Computed values

Within DFT-r2SCAN, amorphous Ni50B30Ta20 (remark: a learned potential made the glass) is found to have a dens. of 10.8 g/cc. amorphous Fe80B10Co10 was studied in DFT-r2SCAN (remark: a learned potential made the glass), where its constant-volume specific heat (harmonic approximation, 500 K) equals 0.462 kJ/(kg K) and its constant-volume specific heat (harmonic approximation, 600 K) equals 0.468 kJ/(kg K). amorphous Co86Zr14 was studied in DFT-r2SCAN (remark: a learned potential made the glass; some cells are partly ordered), where its constant-volume specific heat (harmonic approximation, 500 K) equals 0.383 kJ/(kg K) and its constant-volume specific heat (harmonic approximation, 600 K) equals 0.386 kJ/(kg K). amorphous GeO2-SiO2-TiO2 (molar ratio 54:26:20) was studied in r2SCAN+rVV10 (remark: a learned potential made the glass; this method failed its lab check; its conductivities tend to be low), where its Allen-Feldman thermal conductivity at 600 K equals 0.783 W/mK. amorphous Si0.79Al0.21O1.11N0.52 was studied in r2SCAN+rVV10 (remark: a learned potential made the glass; this method failed its lab check; its conductivities tend to be low), where its Allen-Feldman thermal conductivity at 100 K equals 0.454 W/mK, its Allen-Feldman thermal conductivity at 150 K equals 0.689 W/mK, its Allen-Feldman thermal conductivity at 200 K equals 0.862 W/mK, its Allen-Feldman thermal conductivity at 250 K equals 0.990 W/mK, its Allen-Feldman thermal conductivity at 400 K equals 1.22 W/mK and its Allen-Feldman thermal conductivity at 500 K equals 1.30 W/mK. amorphous SiO2-Al2O3 (molar ratio 88.3:11.7) was studied in DFT-r2SCAN (remark: a learned potential made the glass), where its energy of formation equals -2.928 eV/atom. Within DFT-r2SCAN, amorphous Al56Hf23La16Sr5 oxide (remark: a learned potential made the glass) is found to have a static dielectric constant of 14.458. Within r2SCAN+rVV10, amorphous In2O3-SiO2-SnO2-ZnO (molar ratio 38.9:34.7:15.3:11.1) (remark: a learned potential made the glass) is found to have a glass-limit thermal conductivity at 300 K from Cahill's formula of 0.91 W/mK, a Cahill–Pohl κ_min in the high-temperature limit of 1.0 W/mK, a longitudinal wave velocity of 5.05 km s⁻¹ and a transverse sound velocity of 2.52 km s⁻¹. amorphous SiO2-GeO2-Al2O3-CaO (molar ratio 52.5:21.9:9.3:16.4) was studied in DFT-r2SCAN (remark: a learned potential made the glass), where its static dielectric constant equals 6.621. Within r2SCAN+rVV10, amorphous Al46Si29B14Ca11 oxide (remark: a learned potential made the glass) is found to have a mass density ρm of 2.589 g/cc, an E of 80.106 GPa, a mean coordination of the cations of 4.247, a mean bond length of 1.800 Å and a formation energy E_f of -3.051 eV/atom. amorphous W57Ti35Zn8 was studied in DFT-r2SCAN (remark: a learned potential made the glass; some cells are partly ordered), where its dens. equals 12.8 g/cc. Within r2SCAN+rVV10, amorphous C95H5 (2.440 g/cc) (remark: a learned potential made the glass) is found to have a glass-limit thermal conductivity at 300 K from Cahill's formula of 1.9 W/mK, a Cahill–Pohl κ_min in the high-temperature limit of 3.9 W/mK, a longitudinal wave velocity of 12.8 km s⁻¹ and a transverse sound velocity of 7.23 km s⁻¹. amorphous ZrO2-Nb2O5-Al2O3 (molar ratio 71:16.1:12.9) was studied in r2SCAN+rVV10 (remark: a learned potential made the glass), where its electronic dielectric constant equals 4.51 and its static dielectric constant equals 20.9. amorphous SiO2-MgO-La2O3 (molar ratio 61.5:26.8:11.7) was studied in r2SCAN+rVV10 (remark: a learned potential made the glass), where its mass density ρm equals 3.587 g/cc, its E equals 81.058 GPa, its mean coordination of the cations equals 4.833, its mean bond length equals 1.993 Å and its formation energy E_f equals -3.174 eV/atom. Within r2SCAN+rVV10, amorphous As10Te90 (remark: a learned potential made the glass) is found to have a constant-volume specific heat (harmonic approximation, 100 K) of 0.172 kJ/(kg K), a constant-volume specific heat (harmonic approximation, 150 K) of 0.188 kJ/(kg K), a constant-volume specific heat (harmonic approximation, 200 K) of 0.195 kJ/(kg K), a constant-volume specific heat (harmonic approximation, 250 K) of 0.198 kJ/(kg K), a constant-volume specific heat (harmonic approximation, 300 K) of 0.199 kJ/(kg K) and a constant-volume specific heat (harmonic approximation, 400 K) of 0.201 kJ/(kg K). amorphous Zr0.53Y0.33Hf0.14O1.25N0.39 was studied in r2SCAN+rVV10 (remark: a learned potential made the glass), where its mass density ρm equals 5.858 g/cc, its E equals 129.353 GPa, its mean coordination of the cations equals 5.965, its mean bond length equals 2.189 Å and its formation energy E_f equals -3.205 eV/atom.